We ran DFT (r2SCAN) on Zr5Si2Sb2 in Cmce and found that its magnetic moment is 0.00 μB per atom.